{"compound": "VIr on β-Ga2O3(010)", "method": "r2SCAN with HSE06 band edges", "remark": "this method failed its lab check", "electron barrier [eV]": 0.31, "hole barrier [eV]": 3.88}
{"compound": "amorphous Al0.9Mg0.1O1.45/InP interface", "method": "r2SCAN with hybrid band edges", "remark": "a learned potential made the glass; this method failed its lab check", "electron barrier [eV]": 2.749, "hole barrier [eV]": 3.005}
{"compound": "Zn(10-10)–monolayer PdSe2 interface", "method": "r2SCAN+rVV10 with HSE06 band edges", "remark": "this method failed a lab check: a barrier's change between two contacts, against spectra", "electron barrier [eV]": 0.802, "hole barrier [eV]": 1.443}
{"compound": "Ba3SnO(100) on top of InGaAs2(100) [zincblende (110)]", "method": "r2SCAN+rVV10 with HSE06 band edges", "remark": "this method failed a lab check: a barrier's change between two metals on one substrate", "electron barrier [eV]": -0.09, "hole barrier [eV]": 0.65}